- BaCoFeAs2 (I-4m2, no. 119): PBE theoretical energy gap 0.00 eV